Calculated properties

| Crystal | Symmetry | Method | Total (electronic + ionic) dielectric constant |
|---|---|---|---|
| perovskite SmTiO$_3$ | - | r2SCAN+U and HSE06 | 18.8 |
| Na$_2$PtH$_6$ | Fm$\bar{3}$m, No. 225 | DFT (r2SCAN) | 6.7 |
| Er2Co(SO4)2(TeO3)2 | P-1 | r2SCAN+U and HSE06 | 8.6 |
| Mg2HgCdS4 | I-42m | DFT (r2SCAN) | 9.3 |
| Ca$_2$MgS$_3$ | Immm, No. 71 | DFT (r2SCAN) | 21.0 |
| Sr$_2$NiN$_2$ | I4/mmm, No. 139 | r2SCAN and HSE06 | 14.7 |
| Bi6ZrO8(PO4)2 | C2 | DFT (r2SCAN) | 37.3 |
| Sc$_2$(SeO$_3$)$_3$ | P6$_3$/m, No. 176 | DFT (r2SCAN) | 8.0 |